DFT results

Within HSE06 on r²SCAN geometries, an O atom (bonded to 1 In, 1 Ga and 1 Zn; 2.97 Å from the defect) at an O vacancy (charge +2; the missing O was bonded to 1 In and 1 Ga; nearest metals In at 2.4 Å, Ga at 2.5 Å, In at 3.0 Å, Ga at 3.3 Å and Zn at 3.3 Å) in amorphous InGaZnO4 of low density (4.75 g/cm³) (remark: such values missed their lab check; a learned potential made the glass; includes a lasting rearrangement of the glass; the sign means little, as η is near 1) is found to have a quadrupole coupling C_Q of ¹⁷O of 4.37 MHz.